Calculated properties

TeSO$_4$ (Ima2) by PBEsol => median energy of optical transitions 6.310 eV
CaP (P-62m) by HSE06 => median energy of optical transitions 4.906 eV
HfZr$_2$TiSi$_4$O$_{16}$ (P$\bar{4}$m2) by HSE06 => median energy of optical transitions 11.19 eV, enthalpy of mixing ΔH$_{mix}$ from the I$\bar{4}$m2 end members ZrTiSi$_2$O$_8$ and HfZrSi$_2$O$_8$ 3.782 meV/atom
AlGeS$_3$ (P$\bar{3}$1m) by mBJ => median energy of optical transitions 6.845 eV
Mg2TeSO8 (P-4m2) by SCAN0 => median energy of optical transitions 14.52 eV
Bi$_5$Sb$_3$O$_{14}$ (P$\bar{1}$) by HSE06 => median energy of optical transitions 7.267 eV
rock-salt MgSe (Fm$\bar{3}$m) by ωB97X => median energy of optical transitions 11.26 eV
Li$_4$SrBi$_2$ (C2/m) by EV93 => median energy of optical transitions 2.934 eV
Rh4P4Se3S (R3) by HSE06 => median energy of optical transitions 4.496 eV, enthalpy of mixing ΔH$_{mix}$ from the P213 end members RhPSe and RhPS 10.87 meV/atom
WMoSTe$_3$ (P2$_1$/m) by r2SCAN+rVV10 => median energy of optical transitions 3.461 eV
α-PbO2-type GeO$_2$ (Pbcn) by HSE06 => median energy of optical transitions 12.73 eV
Sn$_4$MgZnO$_6$ (Pm) by HSE06+BSE => median energy of optical transitions 3.589 eV
Th3P4-type Th$_3$As$_4$ by r²SCAN => median energy of optical transitions 2.886 eV
Zr2TiS3Se3 (R3) by CAM-B3LYP => median energy of optical transitions 7.124 eV
Ba$_3$AsPS$_8$ (P3m1) by HSE06 => median energy of optical transitions 7.526 eV
Sn$_{11}$Si (C2) by SCAN0 => median energy of optical transitions 2.640 eV
AuAgS$_4$ (P2/c) by PBEsol (remark: doubtful: it relaxed to a cell whose proportions differ from the given one's by over 8%) => median energy of optical transitions 1.851 eV
LaTaN$_2$O (Fmmm) by MS1 => median energy of optical transitions 4.324 eV
LiCu$_3$ZrTe$_4$ (P$\bar{4}$3m) by HSE06 => median energy of optical transitions 4.909 eV
InTaO4 (C2/m) by HSE06 => median energy of optical transitions 9.689 eV
Hg$_2$Be$_3$Se$_3$Te$_2$ (Cm) by PBEsol => median energy of optical transitions 4.222 eV
wurtzite BeO (P63mc) by MS2 => median energy of optical transitions 14.77 eV
La3LuW6O24 (P1) by PBEsol => median energy of optical transitions 7.683 eV, enthalpy of mixing ΔH$_{mix}$ from the C2/c end members La$_2$W$_3$O$_{12}$ and Lu$_2$W$_3$O$_{12}$ 6.518 meV/atom
perovskite KTaO$_3$, $\mathrm{As_{Ta}}$, 12.5% As by r²SCAN => median energy of optical transitions 6.817 eV